DFT results

harmonic transition-state theory on r²SCAN+rVV10//rev-vdW-DF2 run on elementary step SiH2Br2* → SiH2Br* + Br* on Si-terminated MoSi2(10-11) (hexagonal phase) (remark: the same calculation in rev-vdW-DF2 missed its lab check on barriers; the surface itself rearranges; the saddle is mainly another motion than the bond's breaking; further bonds break past the saddle) finished: log10 of the reverse rate constant in s⁻¹ at 300 °C, per site at unit coverages = 0.6